First-principles data

* cubic Cu (Fm3̄m, #225), Nᵢ center, 108-atom host supercell: r²SCAN (remark: not checked against measurements) energy by which it is favoured over off-centre substitutional N on the Cu site (bulk reservoir for any replaced atom) 0.79 eV